Ni14AlSi (space group P4/mmm); DFT (r2SCAN); nickel 3d occupation number per atom 8.8; barycentre of the filled part of the Ni 3d band referenced to the Fermi energy -2.31 eV; aluminum 3p occupation number per atom 2.5; barycentre of the filled part of the Al 3p band referenced to the Fermi energy -4.50 eV; silicon 3p occupation number per atom 3.1; barycentre of the filled part of the Si 3p band referenced to the Fermi energy -5.09 eV